Calculated properties

crystal  case  method  remark  result
amorphous InGaZnO4 (cooled at 270 K/ps)  O atom (bonded to 1 In, 2 Ga and 1 Zn; 3.94 Å from the defect) at interstitial H (charge -1; as a hydroxyl; nearest metals Zn at 2.6 Å, In at 2.6 Å, In at 2.7 Å, Ga at 3.0 Å and In at 3.4 Å)  LAK on r²SCAN geometries  such values missed their lab check; a learned potential made the glass; metals trap two of the electrons, and in HSE06 such forms are almost never as stable as charge +1  NQCC C_Q for ¹⁷O 3.25 MHz
amorphous SiO2 with 4.1 Si-CH3 per nm²  tricarbonyl(trimethylenemethane)ruthenium adsorbed, 1.45 nm² cell, gas at 10 Pa  transition-state theory on ωB97M-V//r²SCAN+rVV10  not checked against measurements; one patch of a glass that a learned potential made; the slab may have a lower form  log10 of the equilibrium site occupancy (fraction of sites) by the intact molecule at 250 °C, neglecting reactions -8.2